DFT results

## 4H-SiC(0001):H (1 H per top Si), band of the antisymmetric Hf-N stretch of N bonded to two C and Hf (mixed with the rock of CH3 bonded to N; symmetric N-C stretch of CH3 bonded to N; 2 modes per cell) at the reacting site after the step Si-H* + Hf(NMe2)4 → Si-Hf(NMe2)3* + HNMe2, 1.0 nm² cell
DFT-PBEsol results
remark: not checked against measurements; the product may have lower forms; rough, from few k-points
absolute IR intensity A per cell (E ∥ surface, both directions summed): 86 km/mol

## amorphous In-Ga-Zn oxide (In:Ga:Zn = 3:2:1), O atom (bonded to 3 In and 1 Ga; 3.45 Å from the defect) at interstitial H (charge +1; as a hydroxyl; nearest metals Ga at 2.4 Å, In at 2.6 Å, Ga at 2.7 Å, Ga at 2.7 Å and In at 3.2 Å)
HSE06 on r²SCAN geometries results
remark: such values missed their lab check; a learned potential made the glass
¹⁷O C_Q: 3.02 MHz

## Si₃N₄-covered Si(111), Si atom (bonded to 2 N at 1.76 to 1.79 Å and 2 Si at 2.32 to 2.52 Å; 1.1 Å from the defect's centre; 2.4 Å into the amorphous Si3N4 from the interface) at an N vacancy (charge -1; 2.2 Å into the amorphous Si3N4 from the interface) in a stack
r²SCAN ΔSCF on HSE06 geometries results
remark: atoms' shifts narrowly missed their lab check; one small model of the interface; the frozen core made Si's shifts 12% too large in test molecules
Si 2p binding energy shift with respect to the same atom without the defect: -1.33 eV

## manganese substituted on a Ti site at the CSL interface between C54-type TiSi₂(001) and Ta-terminated WC-type TaN(0001), one solute atom per 1.38 nm², matched at 7:19 surface cells, rotated by 4.2°, TaN strained by -1.2% and -1.8%, with a the shortest axis and c the longest
DFT (r2SCAN) results
remark: this method missed its lab check; an idealized interface, with no sites tried inside the TaN; the host has moments that may be an artifact; the conductor would break within itself first
Δ(2γ_int) per solute atom in the Rice-Wang model, solute on the TaN fracture surface (negative = embrittling): 0.51 eV
segregation-induced change in W_sep per unit area (solute staying on the TaN fracture surface): 0.06 J/m²

## InGaZnO₄ (amorphous, quench rate = 3 K/ps), O atom (bonded to 2 Ga and 1 Zn; 3.11 Å from the defect) at an O vacancy holding one H (charge -1; as H on metal; the missing O was bonded to 1 In, 1 Ga and 1 Zn; nearest metals Ga at 1.6 Å, In at 1.9 Å, Zn at 1.9 Å, Ga at 3.2 Å and In at 3.5 Å)
DFT (r2SCAN) results
remark: not checked against measurements; a learned potential made the glass; metals trap two of the electrons, and in HSE06 such forms are almost never as stable as charge +1; includes a lasting rearrangement of the glass; without the cell's charged background, about 0.2 eV higher per unit of positive charge; with the core hole its sign may differ
initial-state O 1s core-level binding energy shift relative to the O average in the defect-free film: 0.07 eV
initial-state O 1s core-level binding energy shift relative to the same atom in the defect-free structure: 0.03 eV

## ferroelectric Pca2_1 HfO₂(001) film sandwiched between Ti-terminated TiN(111) electrodes under short-circuit conditions, 8 cation planes thick, rock-salt TiN strained to fit the film, abrupt single-domain model, polarization counted from cubic fluorite, polarized from bottom to top, with one O moved from the film's outermost layer into the electrode at the bottom interface, one per 79 Å², neutral cell, planes counted from the interface that the polarization points away from
r²SCAN+rVV10 results
remark: not checked against measurements; an electrode reconstructed; the defect may be spread over several sites
N(E_F) in cation plane 1: 0.24 per eV per cation
N(E_F) in cation plane 2: 0.0095 per eV per cation
N(E_F) in cation plane 3: 0.0011 per eV per cation
N(E_F) in cation plane 4: 0.00010 per eV per cation
N(E_F) in cation plane 5: 0.00012 per eV per cation
N(E_F) in cation plane 6: 0.0015 per eV per cation

## 2H-molybdenum diselenide, point defect Kᵢ
r²SCAN+rVV10 with HSE06 band edges results
remark: a lower state may be missing
highest stable charge state: 1 e
q_min (lowest stable charge state): 0.00 e

## amorphous Ga-Zn oxide (Ga:Zn = 1:5), Zn atom (bonded to 4 O; 3.09 Å from the defect) at interstitial H (charge +1; as a hydroxyl; nearest metals Ga at 2.4 Å, Zn at 2.4 Å, Zn at 2.5 Å, Ga at 2.6 Å and Zn at 2.7 Å)
LAK on r²SCAN geometries results
remark: such values missed their lab check; a learned potential made the glass
⁶⁷Zn NMR quadrupolar coupling parameter C_Q: -29.1 MHz

## fluorinated rutile SnO₂(110) (9.3 F/nm²), reaction Sn(CF3COO)* + 3 F* → Sn vacancy + SnF3(CF3COO)(g) at a top Sn atom (originally bonded to 5 O and 1 F), 1.29 nm² cell
rev-vdW-DF2//r²SCAN+rVV10 results
remark: not checked against measurements; sensitive to the slab's thickness
desorption energy of the etching product: 4.55 eV

## AlN with dual cation substitution by Mg (16.7%) and Ti (16.7%) in the layered-hexagonal (h-BN-type) phase, layers held planar, clamped to the wurtzite phase's (0001) plane at +1% biaxial strain, one quasi-random Al32Mg8Ti8N48 cell
HSE06 on r²SCAN+rVV10 geometries results
remark: not checked against measurements
valence band maximum relative to that of the wurtzite film, aligned at the anions: 0.76 eV
lowest unoccupied eigenvalue with the wurtzite film's set to zero (anion alignment): -0.53 eV

## (101) surface of α-cristobalite SiO₂ with 4.9 Q³ silanols/nm², band of the antisymmetric Hf-Cl stretch of Cl bonded to Hf (mixed with the torsion of OH bonded to Si; one mode per cell) at the reacting site before the step O-HfCl3* + H2 → O-HfHCl2* + HCl (earlier: HfCl4 binds at O-H and loses Cl as HCl), 1.6 nm² cell
DFT-PBEsol results
remark: not checked against measurements; less sure, as it couples to atoms that were held; rough, from few k-points
absolute IR intensity A per cell (E ∥ surface, both directions summed): 23 km/mol

## Nb2N (space group P-31m), dissolved Ir, rich limits set by the pure elements or spontaneous vacancies, ignoring other compounds
DFT (r2SCAN) results
remark: this method missed its lab check
activation energy for Nb-vacancy-mediated diffusion at equilibrium under Nb-rich conditions, referenced to the most stable site: 5.32 eV
activation energy for Nb-vacancy-mediated diffusion at equilibrium under N-rich conditions, referenced to the most stable site: 3.74 eV